r2SCAN+SOC gives HfAu$_{3}$ (Pmmn) (r2SCAN-relaxed structure, a < c < b) a ballistic conductance per area (across the (001) plane) of 0.341 ×10¹⁵ S/m², a ballistic conductance per area (across the (100) plane) of 0.462 ×10¹⁵ S/m², a ballistic conductance per area (across the (010) plane) of 0.650 ×10¹⁵ S/m², a ballistic conductance per area (across the (110) plane) of 0.526 ×10¹⁵ S/m², a ballistic conductance per area (across the (101) plane) of 0.436 ×10¹⁵ S/m² and a ballistic conductance per area (across the (011) plane) of 0.514 ×10¹⁵ S/m².
r2SCAN on r2SCAN+rVV10 geometries predicts that an O atom (in CHO2; bonded to C) of reacted HCOOH (split into CHO2 (on Si) and H (on Si)) on bare Si(100) in the p(2×2) buckled-dimer reconstruction (areal coverage of 0.85 per square nanometer) (remark: other products may be lower) has a Bader charge of O (ground state) of -1.20 e.
r2SCAN+rVV10 predicts that an α-In2Se3-type monolayer of Ga2Se3 (in a form that is polar, but stacked as AbBaC, on the polar form's lattice) (remark: not checked against measurements) has an energy relative to the polar form of 8.36 meV per 5-atom cell.
RPBE predicts that 5-atom Rh cluster on the Ru(0001) surface (putative global minimum, unreacted with the surface) (remark: the same calculation in r2SCAN+rVV10 missed its lab check) has a binding energy per atom against isolated adatoms (positive if bound) of 0.33 eV, an energy per atom relative to the bulk metal of 0.29 eV, a binding energy per atom against free atoms (positive if bound) of 4.70 eV and an energy to split into adsorbed clusters of 3 and 2 atoms of 0.76 eV.
ωB97X-D3(BJ) predicts that gaseous BCl(NH2)2 (name: diaminochloroborane) has a Hirshfeld charge on the B atom of 0.19 e, a Hirshfeld charge on the Cl atom of -0.14 e and a Hirshfeld charge on each amido ligand of -0.02 e.
LDA on r2SCAN+rVV10 geometries gives a shorted FeCAP made of (001)-oriented Pca21 Hf$_{0.5}$Zr$_{0.5}$O$_{2}$ and Mo(110) electrodes (8 cation layers thick, ordered alloy, bcc Mo strained to match the film, abrupt interfaces, single domain, polarization relative to cubic fluorite, 1/2 extra O per outermost cation at the top interface, P pointing away from that interface) (remark: not checked against measurements; includes any change in the interface's reconstruction) an energy change from the stoichiometric interface (relative to O2 at 0 K, uncorrected) of -4.42 eV per O added.
CCSD(T)//ωB97X-D3(BJ) gives the gas-phase dissociative electron attachment e⁻ + MeC≡CMe → CH3CCCH2 + H⁻ (parent molecule: 2-butyne) (remark: not checked against measurements) a thermochemical threshold energy at 0 K of 3.14 eV.
ωB97X-D3(BJ) predicts that the gas-phase abstraction Cu(iPr-amd) + H → Cu(CH3CH(CH2)NC(CH3)NCH(CH3)CH3) + H2 (iPr-amd: N,N'-diisopropylacetamidinate) has a Hirshfeld charge on the Cu in the first product of 0.43 e, a H-H distance (new bond in the second product) of 0.76 Å and a H-H Mayer bond order (new bond in the second product) of 1.00.
r2SCAN predicts that Cu at the Ga position in wurtzite GaN (spin-polarized, total moment 3 μB at charge state +1 and 2 μB at charge state 0) (remark: such values missed their lab check) has a relaxation energy (charge +1, from the geometry of charge 0) of 0.29 eV, a Huang Rhys factor (charge +1, from the geometry of charge 0) of 6.3, an effective phonon energy (charge +1, along the +1/0 configuration coordinate) of 31 meV, a relaxation energy (charge 0, from the geometry of charge +1) of 0.31 eV, a Huang Rhys factor (charge 0, from the geometry of charge +1) of 6.5 and an effective phonon energy (charge 0, along the +1/0 configuration coordinate) of 33 meV.
transition-state theory on optB88-vdW//r2SCAN+rVV10 (no better than guessing on published processes) gives the initial uptake of dicarbonyl(methylcyclopentadienyl)(nitrosyl)molybdenum with no inhibitor on dimerized Si(100) (2×1) with one Si-H bond on every dimer atom vs. a-SiO$_{2}$ with [OH] = 4.1 nm⁻² (at 10 Pa precursor) (remark: r2SCAN+rVV10 missed its lab check on sticking probabilities; first steps on ideal surfaces, not a film's selectivity; one patch of a glass that a learned potential made; the limits are for a further step that takes 1 s or no time; the slab has a lower form; this approach missed its lab check on selectivity) a lower limit of log10 of the uptake rate on H-terminated Si over that on SiO2 (150 °C) of -15.4 and a upper limit of log10 of the uptake rate on H-terminated Si over that on SiO2 (150 °C) of -4.3.
rev-vdW-DF2 predicts that the reaction H2* → 2 H* on Al/Ni-terminated NiAl(110) precovered with 8.5 Cl per nm² (simulation cell of 0.94 nm² in the surface plane) (remark: this method missed its lab check on clean surfaces' barriers) has an activation barrier from the adsorbed reactant of 0.73 eV, a reverse activation barrier from the separately adsorbed products of 0.19 eV, an energy of the transition state relative to the gas-phase reactant of 0.68 eV and an energy of the transition state less that on the clean surface, both relative to the gas of 0.51 eV.
r2SCAN predicts that H interstitial near the Si(001) interface with HfO$_{2}$ (0.3 Å into the Si from interface 1, the upper (001) face of Si against HfO2, bonded to 1 O at charge +1, bonded to 2 Hf at charge -1) (remark: one site in one model; one charge is only metastable; a lower state of another sort isn't counted; its depth differs with its charge; the same calculation in HSE06 missed its lab check) has a transition level above valence band of Si (+1/0) of 2.61 eV and a transition level above valence band of Si (0/-1) of -0.42 eV.
r2SCAN+rVV10 predicts that GaEt3 adsorbed on a free monolayer of WSe2 (undissociated, 0.66 molecules/nm²) has a net Bader charge on the adsorbate of -0.05 e and a vacuum level shift on adsorption of 0.02 eV.
r2SCAN predicts that an O atom (bonded to 2 Ga and 1 Zn; 3.86 Å from the defect) at an O vacancy holding one H (charge -1; as H on metal; the missing O was bonded to 2 Ga and 1 Zn; nearest metals Ga at 1.8 Å, Zn at 2.0 Å, Ga at 2.4 Å, Zn at 2.5 Å and Zn at 3.1 Å) in amorphous In-Ga-Zn oxide (In:Ga:Zn = 1:3:6) (remark: not checked against measurements; a learned potential made the glass; it may ionize in a larger cell; metals trap two of the electrons, and in HSE06 such forms are almost never as stable as charge +1; without the cell's charged background, about 0.2 eV higher per unit of positive charge; with the core hole its sign may differ) has an initial-state O 1s binding-energy shift (relative to its element's mean in the defect-free film) of 0.22 eV and an initial-state O 1s binding-energy shift (relative to the same atom without the defect) of -0.12 eV.
r2SCAN+rVV10//rev-vdW-DF2 gives MoO(NH)Cl* dissociation to MoOCl* + NH* on β-Mo$_{2}$N(001) (Mo/N termination) (remark: the same calculation in rev-vdW-DF2 missed its lab check) an activation barrier from the adsorbed reactant of 0.85 eV.
RPBE-D3//r2SCAN+rVV10 gives NO on an a-HfO$_{2}$ surface with an OH density of 6.7 nm⁻² (undissociated, 0.84 molecules/nm²) (remark: not checked against measurements; one small patch, and a learned potential made the glass) an adsorption energy (negative if bound) of -0.28 eV.